Simulation summary

A Sc interstitial in Si (charge +1, spin 1, about C3v symmetry, nucleus: Si with 4 Si at 2.31 to 2.44 Å and 1 Sc at 2.55 Å, 2.55 Å from the atom with the most spin) was studied in HSE06 (remark: the ground state is unsure), where its atomic spin population (Voronoi partitioning) equals 0.055 electrons, its l = 0 projected spin population in the atom's PAW sphere equals -0.001 electrons, its p-orbital spin population in the atom's PAW sphere equals 0.003 electrons and its N<sub>d</sub>↑ − N<sub>d</sub>↓ in the atom's PAW sphere equals 0.006 electrons.